Calculated properties

At the harmonic transition-state theory on optB88-vdW//rev-vdW-DF2 level, the reaction of adsorbed cyclo[CH(O)CHCHCH2CHCH] with adsorbed O to adsorbed cyclo[CH(O)CHCHCHCHCH] and OH on Rh(100) (remark: the same calculation in rev-vdW-DF2 missed its lab check on barriers) shows a log10(k_f/s⁻¹) at 200 °C, per site at unit coverages of 3.3, a log10(k_f/s⁻¹) at 300 °C, per site at unit coverages of 5.0 and a log10(k_f/s⁻¹) at 400 °C, per site at unit coverages of 6.1. According to r2SCAN on HSE06 geometries, the Al_Si–F_C pair in 4H-carborundum (4H polytype, charge +1, spin 1/2, on the hexagonal site of Si and the quasi-cubic site of C, about Cs symmetry, nucleus: Si with 4 C at 1.84 to 1.90 Å, 3.15 Å from the atom with the most spin) (remark: this charge is never the stable one) has a Voronoi spin population of the atom of 0.018 electrons. According to optB88-vdW//rev-vdW-DF2, RuF adsorbed on the Ru/Si-terminated (110) facet of RuSi with CsCl-type structure at an F precoverage of 4.1 per nm² (0.97 nm² cell) (remark: the same calculation in rev-vdW-DF2 missed its lab check on clean surfaces) has a formation energy relative to Ru(s), HF(g) and H2(g) of 0.58 eV and a shift in adsorption energy vs. the clean surface (positive if weaker) of -0.16 eV. According to r2SCAN+rVV10 with PBEsol's Born charges and ε∞, perovskite BaTiO3 with 1 In and 1 Ta both substituting for Ti per 8 formula units (lowest arrangement found, stress-free, space group Cm, pseudocubic axes a ≤ b ≤ c, single domain at 0 K and fixed strain) (remark: this method missed its lab check; the cell is polar, so this may be a frozen ferroelectric's response) has a smallest principal value of the zero-frequency dielectric tensor of 24.8, a middle principal value of the diagonalised static permittivity tensor of 57.6 and a largest principal component of the total (electronic + ionic) static dielectric tensor of 66.3. At the r2SCAN+rVV10 level, the reaction O-Mn(C5H5)* + H2O + H2O → O-Mn(OH)* + CpH + H2O (co-reactant's ligand exchange; following O-H* + MnCp2 → O-Mn(C5H5)* + CpH; the grafted Mn is bonded to one O and one OH of the surface) on OH-terminated α-cristobalite SiO2(101), 4.9 single SiOH/nm² (1.63 nm² cell) (remark: the reference surface isn't in its lowest form; the reference surface relaxed to a lower form) shows a difference in zero-point energy between the transition state and the adsorbed state of -0.16 eV, a ZPE correction to the transition state energy, referenced to the separated reactants of 0.03 eV and a zero-point correction to the co-adsorption energy of both molecules before reaction of 0.19 eV. At the LAK on r2SCAN geometries level, an O atom (neighbours Ga at 1.98 Å (which has 6 O), Ga at 1.99 Å (4 O), In at 2.12 Å (4 O), In at 2.20 Å (5 O); 2.56 Å from the defect) at an O vacancy holding one H (charge 0; as H on metal; the missing O was bonded to 1 In and 2 Ga; nearest metals Ga at 1.7 Å, Ga at 2.1 Å, In at 3.0 Å, Ga at 3.2 Å and Ga at 3.3 Å) in amorphous In-Ga-Zn oxide (In:Ga:Zn = 1:4:1) (remark: not checked against measurements; a learned potential made the glass; it may ionize in a larger cell; this form is never the stable one in HSE06) shows a ¹⁷O isotropic hyperfine coupling constant of -101 MHz, a smallest-magnitude ¹⁷O A-tensor principal component of -89.0 MHz, a principal ¹⁷O hyperfine coupling constant of intermediate magnitude of -89.0 MHz and a principal ¹⁷O hyperfine coupling constant of largest magnitude of -126 MHz. According to r²SCAN, Ag on Al's site in GaAl3P4 in P-43m (an ordered alloy) (remark: the spin is unsure) has an unpaired electron count at charge +1 of 3, an unpaired electron count at charge -1 of 1, an unpaired electron count at charge -2 of 0.0 and an Ag local moment for q = +1 (PAW sphere) of 0.34 μ_B. At the PBEsol ΔSCF on r2SCAN+rVV10 geometries level, a surface N atom (bonded to 5 Ta, and to Si of the adsorbate; 0.7 Å below the adsorbate-free surface's top heavy atom) beside intact adsorbed SiF4 on clean c-TaN(100) with a distorted structure (coverage 0.65 per nm²) (remark: its lab check passed, but had no case like this; the thin slab distorts; the surface is metastable, as it has a lower form; partly dissociated, with a bond stretched by over 18%; the slab is probably too thin, so it may be 0.4 eV off) shows a N 1s BE (vs. E_F, one-point calibration to experiment) of 397.61 eV and a ΔBE(N 1s) vs. the substrate peak of -1.03 eV. At the HSE06 on r2SCAN+rVV10 geometries level, Gd-doped m-ZrO2 (P21/c), 12.5 cat% Gd, with 3.12% compensating O vacancies (clamped to the polar phase's (001) plane at +2% biaxial strain, in its own lowest orientation, one quasi-random Zr28Gd4O62 cell) (remark: not checked against measurements; 4f levels left out) shows a theoretical E_g (counting any defect levels) of 5.1 eV. At the HSE06 level, N on O's site in HfZrO4 in Pc (on the O site with 1 Hf + 2 Zr neighbours at a mean 2.11 Å, net spin 0 μB at charge +3 and 1 μB at charge +2, in a metastable form at charge +2) (remark: it has rearranged away from the named sites; a lower electronic state was found; one vibration describes it poorly; such values missed their lab check) shows a S_HR in charge state +3, from the geometry of charge state +2 of 32, an effective mode energy in charge state +3, one-dimensional +3/+2 configuration coordinate of 73 meV, a S_HR in charge state +2, from the geometry of charge state +3 of 97 and an effective mode energy in charge state +2, one-dimensional +3/+2 configuration coordinate of 35 meV. According to optB88-vdW//rev-vdW-DF2, CH2C adsorbed on Ir(111) already carrying 3.9 C adatoms per square nanometre (1.03 nm² cell) (remark: the same calculation in rev-vdW-DF2 missed its lab check on clean surfaces; the search may have missed a lower arrangement of the layer) has a reaction energy of formation from gaseous CH4 and gaseous H2 of 1.90 eV and a shift in adsorption energy vs. the clean surface (positive if weaker) of 0.47 eV. According to PBEsol on rescaled r2SCAN geometries, the V_N–P complex in cubic zirconium mononitride in Fm-3m, no. 225 (P next to 6 Zr, including the vacancy's formation, P taken from P2 gas, removed N referred to the pure element) (remark: not checked against measurements) has an energy of solution ΔE_sol (ZPE not included) of 2.30 eV and a heat of solution with the ZPE correction calculated in r2SCAN of 2.37 eV. At the PBEsol ΔSCF on r2SCAN+rVV10 geometries level, a C atom (in CO; bonded to O, and to 2 Si of the surface) of reacted CO (inserted into a surface Si-Si bond) on clean Si(111)-(2×2) adatom–rest-atom surface (coverage 0.65 per nm²) (remark: the real surface's full reconstruction is left out; other products may be lower; less sure, as electrons probably drifted into a level that the hole pulls down) shows a binding energy E_b of the carbon 1s level with respect to the vacuum level of the surface without adsorbates (calibrated to one measured line) of 290.46 eV. At the TASK level, the oxygen vacancy (V_O) close to the interface of gallium-terminated GaAs(001) with Al2O3 (0.1 Å into the amorphous Al2O3 from interface 1, the upper cation-terminated (001) face of GaAs against Al2O3) (remark: one site in one model; one charge is only metastable; includes a wider rearrangement of the stack; the same calculation in HSE06 missed its lab check) shows a Fermi level position above the GaAs VBM where the stable charge state changes between 0 and -1 of 1.86 eV and a Fermi level position above the GaAs VBM where the stable charge state changes between 0 and -2 of 1.69 eV. According to r2SCAN+rVV10, the band of the antisymmetric C-H stretch of CH3 bonded to N (the 2nd highest in wavenumber of 3 such; 4 modes per cell) at the reacting site after the step N-H* + Hf(NMe2)4 → N-Hf(NMe2)3* + HNMe2 on amorphous Si3N4 with 4.3 NH2 and 4.3 NH per nm² (1.2 nm² cell) (remark: such values missed their lab check in r2SCAN+rVV10; one small patch, and a learned potential made the glass; the product may have lower forms) has a mean harmonic wavenumber weighted by IR intensity of 3039 cm⁻¹, a band position with Morse anharmonic correction of 2907 cm⁻¹ and a harmonic frequency ω of the deuterated analog (D for H) of 2249 cm⁻¹. According to BEEF-vdW on rev-vdW-DF2 geometries, an ordered monolayer of the phosphonic acid C12H11O3P (R-PO(OH)2 → RPO3H* + ½ H2, R = biphenyl-4-yl) on clean Ru(0001) (3.97 molecules per nm², 2 per cell) (remark: this kind of calculation missed its lab check; such changes were mostly too negative) has a work function difference (coated minus uncoated) of -2.24 eV. According to r2SCAN ΔSCF on r2SCAN+rVV10 geometries, a surface O atom (bonded to 2 Hf, and to B of the adsorbate; level with the adsorbate-free surface's top heavy atom) beside intact adsorbed BCl3 on HfO2(001) (monoclinic, clean surface) (coverage 0.95 per nm²) (remark: its lab check passed, but had no case like this; the surface is metastable, as it has a lower form; at best metastable, as a reacted form is lower; a bond of the surface opens) has a binding energy E_b of the oxygen 1s level with respect to the vacuum level of the surface without adsorbates (calibrated to one measured line) of 537.24 eV, a ΔBE(O 1s) vs. the substrate peak of 1.20 eV, an initial-state component of the O 1s binding energy shift with respect to the substrate line of 0.54 eV and an O 1s final-state shift vs. the substrate line of 0.66 eV. According to r²SCAN, S substituting for Sc at the coincidence interface of Al3Sc(111) with N-terminated wurtzite AlN(000-1) (one solute atom per 1.16 nm², matched at 4:13 surface cells, rotated by 13.9°, AlN strained by 3.2% and 3.2%) (remark: not checked against measurements; an idealized interface, with no sites tried inside the AlN; the solute relaxes over 1 Å off that site) has an energy change on moving the solute from a substitutional site in bulk Al3Sc to the most stable segregation site of -2.57 eV. According to HSE06 ΔSCF on r2SCAN geometries, a Zn atom (neighbours O at 1.93, 1.95 and 1.98 Å; H at 1.67 Å; nearest metal Zn at 2.55 Å; 1.67 Å from the defect) at an O vacancy holding one H (charge +1; as H on metal; the missing O was bonded to 5 Zn; nearest metals Zn at 2.1 Å, Zn at 2.1 Å, Zn at 2.4 Å, Zn at 2.4 Å and Zn at 2.8 Å) in amorphous Ga-Zn mixed oxide with a molar Ga-to-Zn ratio of 1:5 (remark: not checked against measurements; a learned potential made the glass; without the cell's charged background, about 0.2 eV higher per unit of positive charge) has a Zn 2p core-level binding energy shift relative to the Zn average in the defect-free film of 0.52 eV. At the r2SCAN ΔSCF on r2SCAN+rVV10 geometries level, a surface O atom (bonded to 2 Al, and to Ir of the adsorbate; accepting an H bond from O; 0.1 Å below the adsorbate-free surface's top heavy atom) beside the adsorbed product of the step O-H* + Ir(acac)3 → O-Ir(acac)2* + Hacac on hydroxylated α-Al2O3(0001) (15.3 bridging OH/nm²) (coverage 0.73 per nm²) (remark: its lab check passed, but had no case like this; the product may have lower forms) shows a ΔBE(O 1s) vs. the substrate peak of -0.60 eV and an initial-state component of the O 1s binding energy shift with respect to the substrate line of -0.24 eV. According to GGA-PBEsol, diffusion of the Si self-interstitial along the coincidence interface of tetragonal MoSi2(110) with N-terminated WC-type TaN(0001) (matched at 4:9 surface cells, rotated by 0.1°, TaN strained by 2.8% and 2.5%) (remark: the same calculation in r2SCAN missed its lab check; an idealized interface) has a ΔE_seg (reference: same defect in bulk MoSi2, negative = segregation favored) of -5.98 eV. According to r2SCAN with HSE06 band edges, a silver dopant on a beryllium site in bromellite (BeO) (remark: less sure for a partly filled d or f shell; the carriers may be the host's own; a charge may not be stable; the host's gap may be too narrow; this method missed its lab check) has a (+1/+2) defect level above the top of the valence band of 0.73 eV and a (+1/+2) defect level below the bottom of the conduction band of 8.83 eV. According to r2SCAN+rVV10, the band of the skeletal bend at OH bonded to Ga and In (mixed with the skeletal bend at C bonded to three C and N; In-O stretch of OH bonded to Ga and In; one mode per cell) at the reacting site before the step O-H* + O-SiH2(NHtBu)* → (O)2SiH2* + tBuNH2 (earlier: SiH2(NHtBu)2 binds at O-H and loses NHtBu as tBuNH2) on amorphous InGaZnO4 surface model (OH coverage = 6.9 nm⁻²) (1.2 nm² cell) (remark: not checked against measurements; one small patch, and a learned potential made the glass; less sure, as it couples to atoms that were held) has an I_IR per cell (E ⊥ surface) of 0.0 km/mol. At the HSE06 on r2SCAN+rVV10 geometries level, h-BN-like Al0.75Sc0.25N with 6.25% Hf and 2.08% compensating vacancies on the cation sublattice, constrained to be planar (clamped to the wurtzite phase's (0001) plane at +2% biaxial strain, one quasi-random Al32Sc12Hf3N48 cell) (remark: not checked against measurements) shows an E_VBM − E_VBM(wurtzite film), aligned at the anions of 0.67 eV and a conduction-band edge referenced to that of the wurtzite film, with anion-site alignment of -0.20 eV.